Calculated properties

formula; system; theory; remark; ΔIP vs. bare film (bulk VBM reference, mean of both surfaces) [eV]
a free-standing (101) film of 5 cation layers cut from tetragonal (P42/nmc) ZrO2; indexed on a 3.6 × 3.6 × 5.2 Å cell, with 2 × (O replaced by NH) on each face per 45 Å² cell; one-shot HSE06 on r2SCAN+rVV10 orbitals and geometries; "not checked against measurements; sensitive to the arrangement of H"; -0.90
slab model of the monoclinic HfO2 (-101) surface (P21/c, free-standing, 8 cation layers); after adsorption of 3 HF per 35 Å² on each of the two surfaces; one-shot HSE06 on r2SCAN+rVV10 orbitals and geometries; "not checked against measurements; sensitive to the arrangement of H"; 0.97
freestanding Hf0.5Zr0.5O2 membrane with (111) faces and 5 cation layers, derived from the polar oIII polymorph (Pca2_1); P ∥ c, alternating Hf/Zr planes, 1 HF(ads)/45 Å² on each face; one-shot HSE06 on r2SCAN+rVV10 orbitals and geometries; "not checked against measurements; sensitive to the arrangement of H"; 0.57